Computed values

compound & system & theory & remark & result \\
\hline
H-Si(111) surface with each top Si atom singly terminated & etch step (*Si)3Si(NH2) + HF(g) → (*Si)2SiF(NH2) + *SiH (HF breaking the Si-Si back bond), supercell cross-section 1.15 nm² & transition-state theory on HSE06-D3(BJ)//r2SCAN+rVV10 & r2SCAN+rVV10 missed its lab check on barriers & log base 10 of the number of barrier crossings per second per open site from the gas at 25 °C and 1 Torr -24.5; log base 10 of the number of barrier crossings per second per open site from the gas at 250 °C and 1 Torr -13.0; log base 10 of the number of barrier crossings per second per open site from the gas at 600 °C and 1 Torr -6.7; log₁₀[k(25 °C)/s⁻¹] for reaction from the adsorbed complex -22.5; log₁₀[k(250 °C)/s⁻¹] for reaction from the adsorbed complex -7.6; log₁₀[k(600 °C)/s⁻¹] for reaction from the adsorbed complex 0.4 \\
OH-covered a-SiO$_{2}$ with 4.1 OH nm⁻² & reaction O-SiHCl2* + H2O → O-SiHCl(OH)* + HCl (co-reactant's ligand exchange; following O-H* + SiHCl3 → O-SiHCl2* + HCl; the grafted Si is bonded to one O of the surface), periodic surface cell, 1.45 nm² & transition-state theory on ωB97M-V//r2SCAN+rVV10 & r2SCAN+rVV10 missed its lab check on barriers; one patch of a glass that a learned potential made & decadic logarithm of the rate per available site in 1/s, from the gas phase over the barrier, at 1 Torr and 100 °C -1.0; decadic logarithm of the rate per available site in 1/s, from the gas phase over the barrier, at 1 Torr and 200 °C -0.5; decadic logarithm of the rate per available site in 1/s, from the gas phase over the barrier, at 1 Torr and 300 °C -0.2; decadic logarithm of the rate per available site in 1/s, from the gas phase over the barrier, at 1 Torr and 400 °C 0.0; lg(k/s⁻¹), adsorbed state → TS, at 100 °C 3.1; lg(k/s⁻¹), adsorbed state → TS, at 200 °C 4.8 \\
clean Si(001)-(2×1) & reaction NH3(g) → NH2* + H* (dissociative adsorption; NH2 goes to the Si atom and H to the Ge atom) at neighbouring atoms of two dimers in one row (bare Si and bare Ge), periodic surface cell, 2.36 nm² & transition-state theory on r2SCAN+rVV10 & this method missed its lab check on barriers; a state with two lone dangling bonds may have a lower, spin-polarized form & decadic logarithm of the rate per available site in 1/s, from the gas phase over the barrier, at 1 Torr and 800 °C 4.8; decadic logarithm of the rate per available site in 1/s, from the gas phase over the barrier, at 1 Torr and 1000 °C 4.4 \\
β-Si$_{3}$N$_{4}$(0001) passivated by 6.0 NH$_{2}$ and 6.0 NH per nm² & etch step (*N)2(*NH)Si(NH2) + FNO(g) → (*N)2(*NH)SiF + NH2(NO)(g) (FNO replacing NH2), 1.50 nm^2 surface supercell & transition-state theory on RPBE//r2SCAN+rVV10 & r2SCAN+rVV10 missed its lab check on barriers; a lower path may exist & log10 of the rate in s⁻¹ at which a free site reacts over the barrier with the gas at 1 Torr, 25 °C -19.8; log10 of the rate in s⁻¹ at which a free site reacts over the barrier with the gas at 1 Torr, 250 °C -11.1; log10 of the rate in s⁻¹ at which a free site reacts over the barrier with the gas at 1 Torr, 600 °C -6.4 \\